aqueous-phase scission of the silicon–germanium bond in SiH(GeH₃)₂-GeH₃ (a molecular model for SiGe) by HF, microsolvated by 3 extra waters, 1 mol/L etchant, associative route
functional: ωB97M-V/SMD//B3LYP-D4
remark: this method missed its lab check
electronic energy of the reactant complex relative to the isolated reactants: -23.4 kJ mol⁻¹
electronic energy of the first transition structure (Si–F formation accompanied by 2 H transfers) measured from the reactants at infinite separation: 31.4 kJ mol⁻¹
electronic energy ΔE of the first intermediate (an adduct) with the separated reactants as zero: 29.6 kJ mol⁻¹
E_elec(TS2, Si–Ge breaking and H transfer) − E_elec(separated reactants): 58.7 kJ mol⁻¹
electronic energy of the second intermediate (bond cleaved, new group on the central atom) relative to the separated reactants: 52.2 kJ mol⁻¹
relative electronic energy of TS3 (H transfer, separated reactants set to zero): 54.6 kJ mol⁻¹

clean (101̄0) facet of wurtzite-structure ZnO, reaction Zn(dmae)* + Hdmae(g) → Zn(dmae)2* + H* (on O) (dmae = 2-dimethylaminoethoxide) at a top Zn atom (originally bonded to 3 O), 1.34 nm^2 surface supercell
functional: r2SCAN+rVV10
remark: not checked against measurements; crowded by its periodic images
reaction energy for uptake of the ligand: -2.54 eV

gas-phase ion-pair formation e⁻ + InH2(iPr) → InH(iPr)⁺ + H⁻ + e⁻
functional: B2GP-PLYP-D3(BJ)//ωB97X-D3(BJ)
remark: not checked against measurements
thermodynamic energy threshold E_thr at 0 K: 8.35 eV

gas-phase dissociative electron attachment e⁻ + Ni(CNMe) → Ni⁻ + CNMe, CNMe: methyl isocyanide
functional: B2GP-PLYP-D3(BJ)//ωB97X-D3(BJ)
remark: not checked against measurements; the double hybrid and the other functionals disagree
thermodynamic energy threshold E_thr at 0 K: 1.61 eV

amorphous Al₂O₃ surface with an OH density of 7.2 nm⁻², reaction [C4H12NSi]* + Mo(cht)(CO)3 → [C4H12NSi]Mo(cht)(CO)2* + CO (Mo(cht)(CO)3 = tricarbonyl(cycloheptatriene)molybdenum) at a full inhibitor layer of bis(dimethylamino)dimethylsilane (bound by SiMe2(NMe2)2 + H* → SiC4H12N* + C2H7N; 1.8 per nm²), less one molecule per cell,, simulation cell cross-section 1.11 nm²
functional: rev-vdW-DF2//r2SCAN+rVV10
remark: not checked against measurements; from a constrained structure, not a true saddle; one patch of a glass that a learned potential made; the constraint may raise the top; the slab has a lower form
apparent activation energy relative to the separated reactants: 0.91 eV
activation energy Ea referenced to the adsorbed state: 1.78 eV

unimolecular decomposition of SnFI(g) to SnI(g) and F(g)
functional: B2GP-PLYP-D3(BJ)//ωB97X-D3(BJ)
remark: not checked against measurements
D_0: 4.93 eV

an adatom of Au on free-standing monolayer GeS (puckered)
functional: dielectric-dependent range-separated hybrid r2SCAN
remark: such values missed their lab check
(+1/0) defect level above the top of the valence band: 1.61 eV
(+1/0) defect level below the bottom of the conduction band: 1.85 eV
ε(+1/0) − E_vac: -4.53 eV
(0/−1) defect level above the top of the valence band: 2.08 eV
(0/−1) defect level below the bottom of the conduction band: 1.38 eV
ε(0/-1) − E_vac: -4.06 eV

gaseous SnH2I2, name: dihydridodiiodotin
functional: ωB97X-D3(BJ)
Sn(center)–H(ligand) distance: 1.693 angstrom
Sn(center)–I(ligand) distance: 2.630 angstrom
θ(H–Sn–H): 114 deg
angle subtended at Sn by H and I: 109 deg
θ(I–Sn–I): 108 deg